Calculated properties

compound & space group & system & method & remark & result \\
\hline
CuAl4 & C2/m & - & LDA & - & density of states within about 0.4 eV of the Fermi level 0.354 states/eV per atom \\
AuCuSn$_{2}$U$_{2}$ & P-3m1 & 2/2 SL & PBEsol & - & volume 20 Å³/atom \\
Hf$_{2}$Ir$_{3}$ & I4/mmm & - & r2SCAN & doubtful & lattice constant c 15.34 Å \\
MoPd$_{3}$ & I4/mmm & - & r2SCAN & - & energy of formation 0.0 eV/atom \\
Fe$_{2}$GaTi & P4/mmm & - & PET-OMat-S (machine-learned potential) & - & energy of formation -0.3 eV/atom \\
BrCl$_{2}$Rb & R-3m & - & r2SCAN & - & volume 31 Å³/atom \\
Mg4ZnHgAs4 & P3m1 & 1 + 1 superlattice & WC & doubtful: the gap is so narrow that the bands may be inverted & hole mass (harmonic mean over directions) 0.240 m_e \\
CaClSTl & - & sheet & LAK & - & calculated smallest direct gap 3.612 eV \\
CuNi$_{2}$Sn & Amm2 & - & SOGGA & - & calculated band gap 0.0 eV \\
TaW & Pm-3m & - & r2SCAN & - & volume 17 Å³/atom \\
GeLi$_{4}$SiTe$_{6}$ & Pmm2 & 2/2 SL & r2SCAN & - & volume 30 Å³/atom \\
Co$_{2}$Ni$_{2}$Si$_{6}$TaV & Pm & 2/2 SL & r2SCAN & - & density 6.551 g/cm³; mean distance to the nearest neighbour 2.322 Å; lattice constant a 7.752 Å; lattice constant b 3.820 Å; lattice constant c 10.88 Å; β of the conventional cell 91.20 ° \\